DFT results

| Compound | Space group | Theory | Cell volume per atom [Å³/atom] |
|---|---|---|---|
| CsZnAlAs2 | I-4m2 | r2SCAN | 26.2 |